Calculated properties

Crystal & Symmetry & Case & Functional & Remark & Result \\
\hline
Pb2Sn2Se2TeS & Cm & +1.6% uniaxial strain along [010] & HSE06 & without LO-TO splitting & maximum zone-center phonon frequency (no LO-TO splitting) 179 1/cm \\
PdSrAs & P6$_{3}$/mmc, hexagonal & - & HSE12s & - & calculated band gap E$_{g}$ 0.00 eV \\
La2Cu2Sn & Cmmm & - & PBEsol & without LO-TO splitting & maximum zone-center phonon frequency (no LO-TO splitting) 166 1/cm \\
Li3ClI2 & Imm2 & +1.5% biaxial strain in the (001) plane, other dimensions held & PET-OMat-S+D3(BJ) (machine-learned potential) & - & E$_{strain}$ 1.640 meV/atom; mean in-plane stress (negative in compression) 0.632 GPa \\
Mg5ZnO6 & R32 & -0.5% biaxial strain in the (0001) plane & WC & - & E$_{strain}$ 0.456 meV/atom; mean in-plane stress (negative in compression) -1.295 GPa \\
Sn8GeSi & I-4 & - & PET-OMAD-S (machine-learned potential) & - & E$_{form}$ 0.04 eV/atom \\
LaPO$_{3}$ & R3m, rhombohedral & - & r2SCAN & - & mean atomic volume 15.7 Å^3/atom \\
Ti$_{4}$C$_{2}$PS & P-6m2, hexagonal & - & r2SCAN & - & density 4.616 g/cc; average distance from each atom to its closest neighbor 2.250 Å; a 3.196 Å; c-axis lattice parameter 11.33 Å; average Ti-site bond length (3 nearest neighbors) 2.168 Å \\
Cu2PtNiAl2 & P4mm & - & LAK & doubtful: it includes the strain energy of another functional's geometry & E$_{form}$ -0.28 eV/atom \\
VNb2Mn3 & P4/mmm & on the lattice of TaNb2Mn3 & r2SCAN & - & average distance from each atom to its closest neighbor 2.627 Å; average V-site bond length (8 nearest neighbors) 2.587 Å \\
Sc5C3N & P63mc & - & WC & doubtful: it includes the strain energy of another functional's geometry & E$_{form}$ -0.70 eV/atom \\
ordered GaTe$_{0.5}$S$_{0.5}$ & P6$_{3}$mc, hexagonal & - & rVV10 & - & CBM effective mass 0.21 m0 \\
Pb5CdS5Se & P3m1 & +2% uniaxial strain along [0001] & r2SCAN & - & calculated minimum direct band gap 0.905 eV \\
CaVZnF6 & P312 & +2.4% biaxial strain in the (0001) plane & LDA+U & - & largest local spin magnetic moment μ$_{spin}$ 2.637 μ_B \\
Pt5Au & P4/mmm & - & EAM (force field) & - & mean atomic volume 16.0 Å^3/atom \\
Al$_{3}$NPAs & P3m1, trigonal & +1% uniaxial deformation along [1-100] & PBEsol & - & calculated band gap E$_{g}$ 0.00 eV \\
YB & P21/m & - & MS-PBEl & - & calculated band gap E$_{g}$ 0.00 eV \\
Mg2Hg2SeTe3 & P3m1 & - & r2SCAN & - & density 5.707 g/cc; average distance from each atom to its closest neighbor 2.756 Å; a 4.544 Å; c-axis lattice parameter 14.83 Å; average Mg-site bond length (4 nearest neighbors) 2.790 Å \\
InTl$_{3}$K$_{2}$Br$_{6}$ & C2, monoclinic & (001) in-plane biaxial strain of +1.5% & AM05 & - & calculated band gap E$_{g}$ 2.55 eV \\
Y$_{4}$Ba$_{3}$O$_{9}$ & R3, rhombohedral & - & vdW-DF-C09 & doubtful & mean atomic volume 16.8 Å^3/atom \\
La$_{3}$SbTe$_{2}$ & Immm, orthorhombic & - & r2SCAN+D3(BJ)+SOC & - & DOS within ~0.2 eV of E$_{F}$ 0.547 states/eV per atom \\
ordered Ga$_{0.5}$Al$_{0.5}$P$_{0.25}$Sb$_{0.75}$ & Fmm2, orthorhombic & - & revPBE0+SOC & - & bulk modulus K 60 GPa \\
ordered Ba$_{0.5}$Sr$_{0.5}$O$_{2}$ & Cmmm, orthorhombic & (100) in-plane biaxial strain of +0.5% & HSE06 & - & calculated minimum direct band gap 4.231 eV \\
orthorhombic Al$_5$BiAs$_2$Se$_3$ & Pmm2 & - & HSE06 & - & calculated band gap E$_{g}$ 1.16 eV \\
tetragonal SiS$_{2}$ & I-42d, tetragonal & -1.5% uniaxial deformation along [001] & HSE06 & - & calculated band gap E$_{g}$ 4.20 eV \\
AuCaBaSb & F-43m, cubic & - & PBEsol & doubtful & low-frequency dielectric constant 44.1 \\
Al$_{2}$InN$_{3}$ & Imm2, orthorhombic & (010) in-plane biaxial strain of +0.5% & r2SCAN & - & largest In–ligand distance in the first coordination shell 2.175 Å; lattice strain Δd/d$_{0}$ of the (010) planes -0.269 % \\
RhBa$_{4}$AsCl$_{2}$ & P2/m, monoclinic & - & EV93 & doubtful & m$_{h}$* (harmonic average over directions) 1.345 m0 \\
ordered HfTa$_{0.5}$Nb$_{0.5}$Si$_{0.75}$Ge$_{0.25}$ & C2, monoclinic & - & PET-OMat-S (machine-learned potential) & - & bulk modulus K 157 GPa \\
Ge2SSeTe2 & P3m1, No. 156 & cell parameters taken from Hf2SSeTe2 & HSEsol & - & calculated band gap E$_{g}$ 0.00 eV \\
ordered AlP$_{0.4}$As$_{0.2}$Sb$_{0.4}$ & R3m, rhombohedral & - & PBEsol & - & E$_{form}$ -0.30 eV/atom \\
Zn$_{3}$MgCd$_{2}$S$_{2}$Se$_{4}$ & P1, triclinic & - & PBEsol+U & doubtful: it includes the strain energy of another functional's geometry & formation energy referenced to the Imm2 phases of CdZn$_{2}$SSe$_{2}$ and CdMg$_{2}$SSe$_{2}$ 4.916 meV/atom \\